DFT-LDA gives Cr2N in P-31m a magnetic moment per atom of 0.00 μ_B/atom. vdW-DF-cx predicts that Ba4Ru3O10 in Cmce (remark: in its own antiferromagnetic order) has a magnetic moment per atom of 0.00 μ_B/atom. As measured, MgO (Fm-3m) has a Debye temperature of 946 K (calorimetric, low-temperature limit). HSE06 hybrid DFT predicts that B1 MgO has a characteristic Debye temperature Θ of 947 K. Measurements on RbCl (Fm-3m) find a refractive index of 1.49 (rocksalt, single crystal). r²SCANh predicts that B1 RbCl (remark: of the electrons alone, at long wavelengths) has a refraction index of 1.49 and a birefringence of 0.000.